DFT results

cubic CdCo3O4 in Pm-3m, no. 221 / WC (remark: not the ground state) / electronic DOS in a window of about ±0.4 eV centered on the Fermi energy: 1.200 states/eV per atom / near-E_F spin polarization: -78.62 % / largest on-site spin moment: 2.543 Bohr magnetons
Hf4NbC2N3 in Cm, Si substituting for C (site 1 of 2), 1 in 6 / hybrid DFT (HSE06) / electronic DOS in a window of about ±0.4 eV centered on the Fermi energy: 0.225 states/eV per atom